reaction CCC* → C2* + C* on Si-terminated ZrSi2(021) (axes c < a < b) by rev-vdW-DF2 (remark: the surface itself rearranges) → transition-state C–C bond length for the bond being broken 1.91 Å, ν_imag of the transition state (magnitude, slab frozen) 297 cm⁻¹, net Bader charge of the adsorbate at the transition state -3.93 e, ZPE difference between transition state and initial state -0.08 eV
clean Mo(110) surface, surface Mo atom (bonded to 10 Mo, and to C and O of the adsorbate; 0.1 Å above the adsorbate-free surface's top heavy atom) beside intact adsorbed acetic acid, coverage 0.89 per nm² by r2SCAN ΔSCF on r2SCAN+rVV10 geometries → Mo 3d5/2 XPS peak position on a Fermi-referenced binding-energy scale calibrated with one measured line 227.80 eV, Mo 3d5/2 BE shift from the substrate signal -0.10 eV, ΔBE_initial(Mo 3d5/2) vs. substrate peak 0.02 eV, Mo 3d5/2 XPS shift due to final-state effects, measured from the substrate's own peak -0.12 eV